First-principles data

transition-state theory on optB88-vdW//r2SCAN+rVV10 gives the reaction [C6H6N]* + Ta(NMe2)5 → NMe2* + [C6H6N]Ta(NMe2)4* (Ta(NMe2)5 = pentakis(dimethylamido)tantalum) at a full inhibitor layer of aniline (bound by aniline → C6H6N* + ½ H2; 2.7 per nm²), less one molecule per cell, on clean W(110) (supercell area 1.48 nm², p_gas = 10 Pa) (remark: not checked against measurements; from a constrained structure, not a true saddle; with estimated vibrations) a log10 of the net rate per site in s⁻¹ at 150 °C, ignoring competing reactions of -14.5, a log10 of the net rate per site in s⁻¹ at 250 °C, ignoring competing reactions of -12.9 and a log10 of the net rate per site in s⁻¹ at 350 °C, ignoring competing reactions of -11.9. transition-state theory on optB88-vdW//r2SCAN+rVV10 gives the reaction Hf(MeCp)2Me2 → Hf(MeCp)Me2* + MeCp* (Hf(MeCp)2Me2 = dimethylbis(methylcyclopentadienyl)hafnium) at a full inhibitor layer of aniline (bound by aniline → C6H6N* + ½ H2; 1.9 per nm²) on clean Ru(0001) (supercell area 1.57 nm², p_gas = 10 Pa) (remark: not checked against measurements; from a constrained structure, not a true saddle; other bonds change too; the product can fall back, so it assumes a further step that takes 1 s; with estimated vibrations) a log10 of the net rate per site in s⁻¹ at 150 °C, ignoring competing reactions of -17.3, a log10 of the net rate per site in s⁻¹ at 250 °C, ignoring competing reactions of -16.9 and a log10 of the net rate per site in s⁻¹ at 350 °C, ignoring competing reactions of -16.6. transition-state theory on HSE06-D3(BJ)//r2SCAN+rVV10 gives the reaction MoO2Cl2 → MoO2Cl* + Cl* at a full inhibitor layer of (dimethylamino)trimethylsilane (bound by SiMe3(NMe2) + H* → SiC3H9* + C2H7N; 2.8 per nm²) on hydroxylated wurtzite ZnO(0001), with 5.6 bridging OH per nm² (1.44 nm² cell, gas at 10 Pa) (remark: not checked against measurements; a product has no bond to the surface, and might desorb; a surface atom is drawn up, over an unknown barrier; from a constrained structure, not a true saddle; the polar slab has an unscreened field; the product can fall back, so it assumes a further step that takes 1 s; the top may be a constrained point on the way into the layer; with estimated vibrations) a log10 of the net rate per site in s⁻¹ at 250 °C, ignoring competing reactions of -5.2, a log10 of the net rate per site in s⁻¹ at 400 °C, ignoring competing reactions of -7.1 and a log10 of the net rate per site in s⁻¹ at 550 °C, ignoring competing reactions of -8.3. transition-state theory on ωB97M-V//r2SCAN+rVV10 predicts that the reaction C10H23Si* + H2 → C10H24Si + H* at a full inhibitor layer of (dimethylamino)dimethyl(octyl)silane (bound by SiMe2(nOct)(NMe2) + H* → SiC10H23* + C2H7N; 2.7 per nm²) on OH-terminated amorphous Al₂O₃ (7.2 OH nm⁻²) (supercell area 1.11 nm², p_gas = 10 Pa) (remark: r2SCAN+rVV10 missed its lab check on layers' densities and losses; a lower path may exist; crowded by its periodic images; includes a surface proton's move; one patch of a glass that a learned potential made; other bonds change too; the loss may only thin the layer; the slab has a lower form; with estimated vibrations) has a log10 of the net rate per site in s⁻¹ at 150 °C, ignoring competing reactions of -26.2, a log10 of the net rate per site in s⁻¹ at 250 °C, ignoring competing reactions of -20.8, a log10 of the net rate per site in s⁻¹ at 350 °C, ignoring competing reactions of -17.0 and a log10 of the net rate per site in s⁻¹ at 450 °C, ignoring competing reactions of -14.4. transition-state theory on r2SCAN+rVV10 gives the reaction [C2H3O2]* + CoCp(CO)2 → [C2H3O2]Co(C5H5)(CO)* + CO (CoCp(CO)2 = dicarbonyl(cyclopentadienyl)cobalt) at a full inhibitor layer of acetic acid (bound by AcOH → C2H3O2* + ½ H2; 6.7 per nm²) on clean Cu(111) (supercell area 1.48 nm², p_gas = 10 Pa) (remark: not checked against measurements; its electronic state is in doubt; with estimated vibrations) a log10 of the net rate per site in s⁻¹ at 150 °C, ignoring competing reactions of -16.3, a log10 of the net rate per site in s⁻¹ at 250 °C, ignoring competing reactions of -13.3 and a log10 of the net rate per site in s⁻¹ at 350 °C, ignoring competing reactions of -11.2. transition-state theory on rev-vdW-DF2//r2SCAN+rVV10 predicts that the reaction NH2* + APTES → C9H22NO3Si* + NH3 (APTES = (3-aminopropyl)triethoxysilane) on amorphous Si₃N₄, surface groups: 4.3 NH₂/nm² + 4.3 NH/nm² (supercell area 1.16 nm², p_gas = 10 Pa) (remark: this method missed its lab check on sticking probabilities; a higher saddle may lie on the way; crowded by its periodic images; its edge-sharing tetrahedra may be unusually reactive; one patch of a glass that a learned potential made; the slab has a lower form) has a log10 of the net rate per site in s⁻¹ at 150 °C, ignoring competing reactions of -8.9, a log10 of the net rate per site in s⁻¹ at 250 °C, ignoring competing reactions of -8.0, a log10 of the net rate per site in s⁻¹ at 350 °C, ignoring competing reactions of -7.4 and a log10 of the net rate per site in s⁻¹ at 450 °C, ignoring competing reactions of -6.9. transition-state theory on r2SCAN+rVV10 predicts that the reaction MoCl5 → MoCl4* + Cl* at a full inhibitor layer of benzoic acid (bound by PhCOOH → C7H5O2* + ½ H2; 2.0 per nm²) on clean Mo(110) (supercell area 1.54 nm², p_gas = 10 Pa) (remark: not checked against measurements; the product can fall back, so it assumes a further step that takes 1 s; with estimated vibrations) has a log10 of the net rate per site in s⁻¹ at 250 °C, ignoring competing reactions of -5.2, a log10 of the net rate per site in s⁻¹ at 400 °C, ignoring competing reactions of -4.0 and a log10 of the net rate per site in s⁻¹ at 550 °C, ignoring competing reactions of -3.5. transition-state theory on optB88-vdW//r2SCAN+rVV10 gives the reaction 4 PC8H18O3* → P2C16H34O5* + PC8H19O3* + PC8H17O3* + H2O* at a full inhibitor layer of octylphosphonic acid (bound by OctPO3H2 → PC8H18O3* + ½ H2; 5.0 per nm²) on clean TiN(100) (surface cell area 1.78 nm²) (remark: r2SCAN+rVV10 missed its lab check on layers' densities and losses; a higher saddle may lie on the way; faster ways of decomposing weren't searched; other bonds change too; the product can fall back, so it assumes a further step that takes 1 s; the products may lie far above their lowest places; the saddle may be that of another motion; with estimated vibrations) a log10 of the net rate per site in s⁻¹ at 150 °C, ignoring competing reactions of -13.8, a log10 of the net rate per site in s⁻¹ at 250 °C, ignoring competing reactions of -11.1, a log10 of the net rate per site in s⁻¹ at 350 °C, ignoring competing reactions of -9.4 and a log10 of the net rate per site in s⁻¹ at 450 °C, ignoring competing reactions of -8.1.